Computed values

formula & symmetry & functional & result \\
\hline
Ga$_{3}$PAs$_{2}$ & Cm & SevenNet-0 (machine-learned potential) & energy of formation -0.37 eV per atom \\
Ba2ZrTiO6 & P4/mmm & PET-MAD-S 1.6 (machine-learned potential) & volume 13.8 Å³ per atom \\